Simulation summary

HfTi2VO8 (Pm) by r²SCAN -> lattice parameter a 4.615 Å, unit-cell edge length b 3.043 Å, unit cell dimension c 9.240 Å, density 5.798 g cm⁻³, mean nearest-neighbour (NN) spacing 1.917 Å, lattice parameter β (conventional cell) 90.06 degrees
Ce<sub>2</sub>HfO<sub>6</sub> (cerium hafnium oxide) (Immm, No. 71), uniaxially strained by +2% along [100] by GGA-PBEsol -> lattice parameter a 3.819 Å, unit-cell edge length b 5.264 Å, unit cell dimension c 11.02 Å, density 8.314 g cm⁻³, mean nearest-neighbour (NN) spacing 2.220 Å, minimum first-shell distance around O 2.170 Å